crystal  symmetry  case  method  remark  result
(101) surface of α-cristobalite SiO2 with 4.9 Q³ silanols/nm²  -  band of the O-H stretch of OH bonded to Hf and Zn (one mode per cell) at the reacting site after the step Hf-O-H* + ZnEt2 → Hf-O-ZnEt* + C2H6 (earlier: HfCl4 binds at O-H and loses Cl as HCl, then H2O replaces the grafted group's Cl with OH, releasing HCl (three times)), A_cell = 1.6 nm²  DFT-PBEsol  not checked against measurements; another conformer than in r2SCAN+rVV10; the product may have lower forms; rough, from few k-points  I_IR per cell (in-plane, x + y) 52 km/mol
m-HfO2(-111) (clean)  -  reaction CCTBA → CO* + C11H10Co2O5* (dissociative adsorption), lateral cell area of 1.31 nm²  transition-state theory on r2SCAN+rVV10  this method missed its lab check on barriers; a higher saddle may lie on the way; a lower path may exist; a more strongly bound state lies off this path  log10(k/s⁻¹) from the adsorbed state at 100 °C -17.0; log10(k/s⁻¹) from the adsorbed state at 200 °C -10.4; log10(k/s⁻¹) from the adsorbed state at 300 °C -6.2; log10(k/s⁻¹) from the adsorbed state at 400 °C -3.2
beta-Si3N4  -  H in an interstitial position paired with a vacant Si site (H_i–Va_Si), spin-polarized, total moment 1 μB at charge state 0 and 0 μB at charge state -1  HISS  -  ΔQ in the one-dimensional configuration coordinate diagram (0/-1) 1.03 amu^½ Å; maximum atomic displacement between charge states 0 and -1 0.11 Å
reaction Rh(CH2CHCH2)(CO)2* → Rh(CO)2* + CH2CHCH2* on Si-terminated MnP-type RhSi(011) (axes b < a < c) precovered with 7.6 I per nm²  -  lateral cell area: 1.58 nm²  rev-vdW-DF2  this method missed its lab check on clean surfaces' barriers; the surface itself rearranges; the layer rearranges into a higher form than its reference, and a lower one may exist; only an estimate, as no saddle converged; it binds differently on the clean surface  ΔE_TS relative to the clean surface (gas-phase reference for both) 4.40 eV
elementary step SiH3N(CH3)2* → SiH2N(CH3)2* + H* on the Si-terminated (10-12) surface of NbSi2 at a preadsorbed Si coverage of 13.7 nm⁻²  -  lateral cell area: 1.53 nm²  harmonic transition-state theory on rev-vdW-DF2  this method missed its lab check on clean surfaces' barriers; the surface itself rearranges; the layer has a lower arrangement that the search missed; the barrier may be too high, as the path starts above the reactants' lowest state; may be too fast, as any rise to the separated fragments isn't counted  base-10 logarithm of the forward reaction rate constant in s⁻¹ at 200 °C 4.4; base-10 logarithm of the forward reaction rate constant in s⁻¹ at 300 °C 6.0; base-10 logarithm of the forward reaction rate constant in s⁻¹ at 400 °C 7.0
solid Dy(C5Me5)2(allyl)  -  I-4 molecular crystal with 4 formula units in the primitive unit cell  rev-vdW-DF2  -  density 1.493 g/cm^3; lattice constant a 22.463 Å; lattice constant c 8.362 Å
ferroelectric orthorhombic (Pca2_1) ZrO2 (001) film sandwiched between short-circuited VO2-terminated SrVO3(001) electrodes  -  8 metal-cation planes, cubic perovskite SrVO3 coherently strained to the film, abrupt and single-domain, polarization relative to the cubic fluorite phase  PBEsol on r2SCAN+rVV10 geometries  the same calculation in r2SCAN+rVV10 missed its lab check; the electrode is strained by up to 6.3%; an electrode reconstructed; sensitive to spin; includes any change in the interface's bonding  change in electron Schottky barrier height on polarization reversal (P away from minus toward the electrode) -1.36 eV
amorphous GaZnO_x (Ga/Zn = 2/1)  -  Zn atom (bonded to 4 O; 3.72 Å from the defect) at an O vacancy (charge +2; the missing O was bonded to 3 Ga; nearest metals Ga at 2.7 Å, Ga at 2.7 Å, Ga at 3.3 Å, Zn at 3.3 Å and Ga at 3.3 Å)  LAK on r2SCAN geometries  such values missed their lab check; a learned potential made the glass  zinc-67 quadrupolar coupling C_Q 25.8 MHz
Co-for-Si substitution at the (112)[1-10] symmetric tilt grain boundary in WSi2 with the C11b structure  -  most compressed Si substitutional site, solute coverage 1/0.82 nm⁻²  DFT-r2SCAN  not checked against measurements  segregation energy relative to a substitutional site in bulk WSi2 (negative = favorable segregation) -0.31 eV
amorphous Si2N2O with 1.7 NH2, 3.4 OH and 3.4 NH per nm²  -  surface N atom (bonded to 2 H and Si, and to C of the adsorbate; donating an H bond to N; 0.5 Å below the adsorbate-free surface's top heavy atom) beside intact adsorbed hexafluoroacetylacetone (enol), coverage 0.85 per nm²  HSE06 ΔSCF on r2SCAN+rVV10 geometries  its lab check passed, but had no case like this; one small patch, and a learned potential made the glass; the surface is metastable, as it has a lower form; at best metastable, as a reacted form is lower  N 1s BE (vs. E_vac of the adsorbate-free surface, one-point calibration to experiment) 405.86 eV; N 1s CLS relative to the substrate component 3.60 eV
Sb  R-3m, no. 166  cleavage along the (0001) plane, A7 structure, cleaved between atomic layers separated by 2.37 Å  DFT-r2SCAN  -  areal density of broken bonds 18.4 per nm²; longitudinal modulus along the plane normal 37 GPa
bond scission in HCOOH* to give HCO* and OH* on Rh(111) with a pre-existing CH2CHCH2 adlayer of density 3.0 nm⁻²  -  lateral cell area: 1.01 nm²  harmonic transition-state theory on rev-vdW-DF2  this method missed its lab check on clean surfaces' barriers  base-10 logarithm of the forward reaction rate constant in s⁻¹ at 200 °C 8.8; base-10 logarithm of the forward reaction rate constant in s⁻¹ at 300 °C 9.3; base-10 logarithm of the forward reaction rate constant in s⁻¹ at 400 °C 9.8
hydroxylated (-111) surface of monoclinic ZrO2 with 4.5 bridging OH groups per nm²  -  C atom (bonded to 3 H and In; 3.5 Å above the adsorbate-free surface's top heavy atom) of intact adsorbed InMe3, coverage 0.75 × 10¹⁴ cm⁻²  r2SCAN on r2SCAN+rVV10 geometries  a bond of the surface opens  Bader atomic charge q(C) in the electronic ground state -0.39 e; final-state partial charge on C from Bader analysis, including the charge of the core hole -1.20 e; adsorbate's uptake of Bader electrons in response to core ionisation (overstates the charge transfer) 0.13
MoB  I41/amd  (101) top surface, current in that plane and perpendicular to [010], single crystal with fully diffuse surfaces  r2SCAN + a Boltzmann size-effect model  not checked against measurements; its bulk resistivity comes from a calculation that missed its lab check  resistivity of a 5 nm wide square wire at 295 K 45.7 μΩ·cm; resistivity of a 10 nm wide square wire at 295 K 30.5 μΩ·cm; resistivity of a 20 nm wide square wire at 295 K 23.0 μΩ·cm
rutile TiO2  P42/mnm  Mg on Ti's site next to Mg on Ti's site, charge -1, spin 1/2, about C1 symmetry, nucleus: O with 1 O at 1.32 Å, 1 Mg at 2.07 Å and 1 Ti at 2.16 Å, with the most spin  r2SCAN on HSE06 geometries  this charge is never the stable one; in a test radical the isotropic part was over 25% off the all-electron value  ¹⁷O isotropic hyperfine coupling constant -63.0 MHz; axial component of the ¹⁷O hyperfine tensor, (A∥ − A_iso)/2 -79.0 MHz
(In, Li) co-doped anatase TiO2 (1 In_Ti + 1 Li_i in 16 f.u.)  -  lowest-energy ordering found, stress-free Pmm2 structure, ideal anatase setting with a ≤ b  DFT (LDA)  the same calculation in PBEsol on the r2SCAN+rVV10 structure missed its lab check; functionals give different space groups  electronic dielectric constant along a 6.65; electronic dielectric constant ε_∞ along b 6.57; ε_∞ along c 6.03